Computed values

Calculations on ScGe₂SbS₅ [P3m1] with LDA yield an electron band mass of 0.76 mₑ.
With SCAN, we obtain for TiSiC₂ [P6₃mc] (-1.6% isotropic strain within the (11-20) plane) an electron band mass of 0.65 mₑ.
With r²SCAN+D3(BJ), we obtain for B4N3P [R-3m] (+3% shear strain between [1-100] and [11-20]) an electron band mass of 0.70 mₑ.
Calculations on Ge5SiP6 [Cm] (-1.2% uniaxial strain along [100]) with PBE+D3(BJ) (remark: doubtful: the gap is so narrow that the bands may be inverted) yield an electron band mass of 0.26 mₑ.
With PBEsol, we obtain for Ge₂SiN₄ [Cc] (under an applied pressure of 8 GPa) an electron band mass of 0.34 mₑ.
With PBE, we obtain for GaAl₂PAs₂ [I-4m2] an electron band mass of 0.12 mₑ.
Calculations on MgCdSn₂O₆ [Cm] (-3% [100] uniaxial strain) with r2SCAN yield an electron band mass of 0.25 mₑ.
Calculations on vacancy-ordered double perovskite Cs₂PtCl₆ with PBEsol yield an electron band mass of 0.83 mₑ.
With PBE, we obtain for 2H-WSe2 [P63/mmc] an electron band mass of 0.48 mₑ.
With PBEsol, we obtain for Cd3ZnTe4 [Cm] (+3% biaxial strain in the (001) plane, other dimensions held) an electron band mass of 0.05 mₑ.
Calculations on SnSi₄Ge₅ [I-4] (+1.6% [001] uniaxial strain) with PBEsol yield an electron band mass of 0.26 mₑ.
With PBEsol, we obtain for Al₂PSb [P3m1] (remark: doubtful: the gap is so narrow that the bands may be inverted) an electron band mass of 0.16 mₑ.